We ran DFT-r2SCAN on F4Fr2Pd (space group P4/mmm) and found that its NN Pd–F separation is 1.97 angstrom and its NN Fr–F separation is 3.16 angstrom.
When AlGa4La2Zn3 (space group P-4m2) is calculated with DFT-r2SCAN, the NN Zn–Ga separation is 2.47 angstrom, the NN Ga–Al separation is 2.60 angstrom and the NN La–Ga separation is 3.27 angstrom.
We ran DFT-r2SCAN on Ba3Pd4Sn4 (space group Immm) and found that its NN Pd–Sn separation is 2.69 angstrom, its NN Ba–Pd separation is 3.51 angstrom and its NN Ba–Sn separation is 3.58 angstrom.
We ran DFT-r2SCAN on ZnGa5Al4 (space group I4) and found that its NN Zn–Ga separation is 2.53 angstrom, its NN Zn–Al separation is 2.63 angstrom and its NN Ga–Al separation is 2.65 angstrom.
When Cs2PmTbO4 (space group P2/m) is calculated with DFT-r2SCAN, the NN Tb–O separation is 2.34 angstrom, the NN Pm–O separation is 2.40 angstrom and the NN Cs–O separation is 3.07 angstrom.
When Ga3GePd4 (space group R3) is calculated with DFT-r2SCAN, the NN Pd–Ge separation is 2.53 angstrom and the NN Pd–Ga separation is 2.55 angstrom.
We ran DFT-r2SCAN on Y3Pd5Si (space group Imma) and found that its NN Pd–Si separation is 2.42 angstrom and its NN Y–Pd separation is 2.87 angstrom.
We ran r2SCAN+rVV10 on CoCs2S4Ti (space group Fddd) and found that its NN Ti–S separation is 2.26 angstrom, its NN Co–S separation is 2.28 angstrom and its NN Cs–S separation is 3.59 angstrom.
We ran r2SCAN+rVV10 on C7H8ClNOZn (space group P212121) and found that its NN H–C separation is 1.08 angstrom, its NN N–C separation is 1.34 angstrom, its NN C–O separation is 1.40 angstrom, its NN Zn–O separation is 1.94 angstrom and its NN Zn–Cl separation is 2.20 angstrom.
When Au2Y (space group I4/mmm) is calculated with DFT-r2SCAN, the nearest-neighbour Au–Au distance is 2.98 angstrom and the NN Y–Au separation is 3.02 angstrom.
When Cs2Li2S4U (space group C2/m) is calculated with r2SCAN+rVV10, the NN Li–S separation is 2.42 angstrom, the NN U–S separation is 2.69 angstrom and the NN Cs–S separation is 3.53 angstrom.
We ran DFT-r2SCAN on Pt2Rh (space group Cmcm) and found that its nearest-neighbour Pt–Pt distance is 2.71 angstrom and its NN Rh–Pt separation is 2.73 angstrom.
We ran DFT-r2SCAN on B4HfNi4 (space group P42/nmc) and found that its nearest-neighbour B–B distance is 1.72 angstrom, its NN Ni–B separation is 2.05 angstrom and its NN Hf–Ni separation is 2.80 angstrom.
When BiCl6Ir (space group C2) is calculated with r2SCAN+rVV10, the NN Ir–Cl separation is 2.36 angstrom and the NN Bi–Cl separation is 2.71 angstrom.
We ran r2SCAN+rVV10 on ZrSBr (space group Pmmn) and found that its NN Zr–S separation is 2.54 angstrom and its NN Zr–Br separation is 2.73 angstrom.
We ran DFT-r2SCAN on CuF9K3Li2 (space group P-3m1) and found that its NN Cu–F separation is 1.87 angstrom, its NN Li–F separation is 1.93 angstrom and its NN K–F separation is 2.76 angstrom.
We ran r2SCAN+rVV10 on NaTe6Zr3 (space group P-3m1) and found that its NN Zr–Te separation is 2.89 angstrom and its NN Na–Te separation is 3.15 angstrom.
When Ag2FeNpO6 (space group C2/m) is calculated with r2SCAN+U, the NN Fe–O separation is 2.01 angstrom, the NN Np–O separation is 2.03 angstrom and the NN Ag–O separation is 2.30 angstrom.
We ran r2SCAN+rVV10 on C14H10O5 (space group P-1) and found that its NN H–O separation is 0.98 angstrom, its NN C–H separation is 1.08 angstrom, its NN C–O separation is 1.26 angstrom and its nearest-neighbour C–C distance is 1.38 angstrom.
We ran r2SCAN+rVV10 on GaIn2Se6Sn (space group C2/c) and found that its NN Ga–Se separation is 2.43 angstrom, its NN In–Se separation is 2.60 angstrom and its NN Sn–Se separation is 2.84 angstrom.
When B3Mn4 (space group Pnma) is calculated with DFT-r2SCAN, the nearest-neighbour B–B distance is 1.78 angstrom and the NN Mn–B separation is 2.07 angstrom.
When AgSb2SnTe4 (space group P2/m) is calculated with r2SCAN+rVV10, the NN Ag–Te separation is 3.00 angstrom, the NN Sb–Te separation is 3.07 angstrom and the NN Sn–Te separation is 3.08 angstrom.
We ran DFT-r2SCAN on Fe4ZnGa11 (space group P2/m) and found that its NN Fe–Ga separation is 2.33 angstrom and its NN Fe–Zn separation is 2.44 angstrom.
When C3H7O5P (space group P21/c) is calculated with r2SCAN+rVV10, the NN H–O separation is 1.01 angstrom, the NN C–H separation is 1.09 angstrom, the NN C–O separation is 1.23 angstrom and the NN P–O separation is 1.51 angstrom.